DFT results

We ran r2SCAN+rVV10 on glassy Ge–Sb–Te (13 at.% Ge, 9 at.% Sb and 78 at.% Te) (remark: a learned potential made the glass) and found that its mass density is 5.610 g/cc, its elastic modulus (E) is 19.6 GPa, its average CN is 2.53, its avg. bond length is 2.789 Å and its formation energy E_f is 0.0710 eV per atom.
When amorphous Si oxynitride with 50% N is calculated with r²SCAN (remark: a learned potential made the glass), the total dielectric constant (electronic + ionic) is 5.96.
When glassy Si–B–O–H (14 at.% Si, 53 at.% B, 7 at.% O and 26 at.% H, density 2.177 g/cm³) is calculated with r2SCAN+rVV10 (remark: a learned potential made the glass), the elastic modulus (E) is 162 GPa, the average CN is 5.12, the avg. bond length is 1.828 Å, the formation energy E_f is -0.0992 eV per atom and the pressure (p) is 4.4 GPa.
We ran r²SCAN on glassy Si–Se (43 at.% Si and 57 at.% Se) (remark: a learned potential made the glass) and found that its total dielectric constant (electronic + ionic) is 6.52.
When glassy aluminum tantalum oxide (Ta/(Al+Ta) = 0.09) is calculated with r²SCAN (remark: a learned potential made the glass), the total dielectric constant (electronic + ionic) is 9.80.
When glassy Si–As–Se (25 at.% Si, 5 at.% As and 70 at.% Se) is calculated with r2SCAN with HSE06's shift (remark: a learned potential made the glass), the index of refraction at 1550 nm is 2.170.
When amorphous Ge27Te73 is calculated with r²SCAN (remark: a learned potential made the glass), the total dielectric constant (electronic + ionic) is 26.3.
When glassy As–Se (17 at.% As and 83 at.% Se) is calculated with r²SCAN (remark: a learned potential made the glass), the total dielectric constant (electronic + ionic) is 9.65.
When glassy titanium hafnium zirconium oxide (Hf/(Ti+Hf+Zr) = 0.3, Zr/(Ti+Hf+Zr) = 0.23) is calculated with r2SCAN with HSE06's shift (remark: a learned potential made the glass), the calculated Tauc optical gap is 4.26 eV and the index of refraction at 633 nm is 2.272.
We ran r2SCAN with HSE06's shift on glassy Hf-La-O-N (cation ratio Hf:La = 87:13, N/(N+O) = 0.41) (remark: a learned potential made the glass) and found that its calculated Tauc optical gap is 3.31 eV and its index of refraction at 633 nm is 2.409.
When melt-quenched amorphous Fe–Co–B (39 at.% Fe, 28 at.% Co and 33 at.% B) is calculated with r²SCAN (remark: a learned potential made the glass), the mass density is 7.419 g/cc, the average CN is 11.8, the avg. bond length is 2.367 Å and the formation energy E_f is -0.0328 eV per atom.
We ran r2SCAN+D3 on glassy Ge–Si–S (9 at.% Ge, 9 at.% Si and 82 at.% S) (remark: a learned potential made the glass) and found that its energy of formation is -0.218 eV per atom.
We ran r²SCAN on glassy Ge–As–Se (22 at.% Ge, 27 at.% As and 51 at.% Se) (remark: a learned potential made the glass) and found that its total dielectric constant (electronic + ionic) is 11.0.
When glassy GeZrAlOx (Ge:Zr:Al = 52:30:18) is calculated with r²SCAN (remark: a learned potential made the glass), the total dielectric constant (electronic + ionic) is 10.9.
When amorphous As37Ge11.5Sb10Se41.5 is calculated with HSE06 (remark: a learned potential made the glass), the calculated band gap excluding tail states is 1.89 eV.
We ran r2SCAN with HSE06's shift on glassy AlZrHfOx (Al:Zr:Hf = 64:19:17) (remark: a learned potential made the glass) and found that its calculated Tauc optical gap is 5.64 eV and its index of refraction at 633 nm is 1.881.
We ran r2SCAN+rVV10 on glassy TiGaTaOx (Ti:Ga:Ta = 69:23:8) (remark: a learned potential made the glass) and found that its mass density is 4.571 g/cc, its elastic modulus (E) is 117 GPa, its average cation coordination number is 5.33, its avg. bond length is 1.931 Å and its formation energy E_f is -3.01 eV per atom.
When amorphous In69Ga23Ge8 oxide is calculated with r2SCAN with HSE06's shift (remark: a learned potential made the glass), the index of refraction at 633 nm is 2.054.
When glassy Ge–Sb–Se (13 at.% Ge, 53 at.% Sb and 34 at.% Se) is calculated with r2SCAN with HSE06's shift (remark: a learned potential made the glass), the index of refraction at 1550 nm is 4.976.
We ran r2SCAN+rVV10 on glassy Si-Y-Ca-O-N (cation ratio Si:Y:Ca = 65:21:14, N/(N+O) = 0.32) (remark: a learned potential made the glass) and found that its mass density is 3.335 g/cc, its elastic modulus (E) is 103 GPa, its average cation coordination number is 4.78, its avg. bond length is 2.004 Å and its formation energy E_f is -2.59 eV per atom.
We ran r²SCAN on glassy Sn-Zn-O (cation ratio Sn:Zn = 60:40) (remark: a learned potential made the glass) and found that its total dielectric constant (electronic + ionic) is 15.8.
We ran r2SCAN+rVV10 on glassy titanium hafnium zirconium oxide (Hf/(Ti+Hf+Zr) = 0.23, Zr/(Ti+Hf+Zr) = 0.08) (remark: a learned potential made the glass) and found that its mass density is 5.512 g/cc, its elastic modulus (E) is 138 GPa, its average cation coordination number is 6.01, its avg. bond length is 2.008 Å and its formation energy E_f is -3.43 eV per atom.
We ran r2SCAN+rVV10 on amorphous Al63Si21Y11Hf5 oxynitride with 30% N (remark: a learned potential made the glass) and found that its mass density is 3.662 g/cc, its elastic modulus (E) is 144 GPa, its average cation coordination number is 4.47, its avg. bond length is 1.889 Å and its formation energy E_f is -2.64 eV per atom.
We ran r2SCAN with HSE06's shift on amorphous Ge17Te75Se8 (remark: a learned potential made the glass; this method failed a lab check: Tauc gap, between like materials) and found that its calculated Tauc optical gap is 0.684 eV.
We ran r2SCAN+rVV10 on glassy BiPbOx (Bi:Pb = 50:50) (remark: a learned potential made the glass) and found that its mass density is 8.194 g/cc, its elastic modulus (E) is 29.0 GPa, its average cation coordination number is 4.31, its avg. bond length is 2.275 Å and its formation energy E_f is -1.22 eV per atom.
We ran r2SCAN+rVV10 on glassy InSnGaZnOx (In:Sn:Ga:Zn = 48:26:13:13) (remark: a learned potential made the glass) and found that its mass density is 6.499 g/cc, its elastic modulus (E) is 115 GPa, its average cation coordination number is 5.46, its avg. bond length is 2.092 Å and its formation energy E_f is -1.77 eV per atom.
When glassy Ge–Si–As–Te–Se (18 at.% Ge, 13 at.% Si, 27 at.% As, 7.1 at.% Te and 34.9 at.% Se) is calculated with a learned potential, the mass density is 4.209 g/cc, the number density is 34.44 atoms/nm³ and the mean coordination number (MCN) is 2.899.
We ran r2SCAN+rVV10 on glassy Sn-Zn-O (cation ratio Sn:Zn = 76:24) (remark: a learned potential made the glass) and found that its mass density is 6.438 g/cc, its elastic modulus (E) is 120 GPa, its average cation coordination number is 5.58, its avg. bond length is 2.058 Å and its formation energy E_f is -1.71 eV per atom.
We ran r2SCAN+rVV10 on glassy silicon strontium oxide (Sr/(Si+Sr) = 0.07) (remark: a learned potential made the glass) and found that its mass density is 2.373 g/cc, its elastic modulus (E) is 65.8 GPa, its average cation coordination number is 4.16, its avg. bond length is 1.729 Å and its formation energy E_f is -2.99 eV per atom.
When glassy scandium yttrium oxide (Y/(Sc+Y) = 0.5) is calculated with r2SCAN with HSE06's shift (remark: a learned potential made the glass), the calculated Tauc optical gap is 5.39 eV and the index of refraction at 633 nm is 2.034.
When glassy Sb–Te–Se (5 at.% Sb, 69 at.% Te and 26 at.% Se) is calculated with r2SCAN with HSE06's shift (remark: a learned potential made the glass), the index of refraction at 1550 nm is 4.535.
When glassy Al-B-O-N (cation ratio Al:B = 61:39, N/(N+O) = 0.23) is calculated with r2SCAN+rVV10 (remark: a learned potential made the glass), the mass density is 2.734 g/cc, the elastic modulus (E) is 132 GPa, the average cation coordination number is 3.88, the avg. bond length is 1.699 Å and the formation energy E_f is -2.50 eV per atom.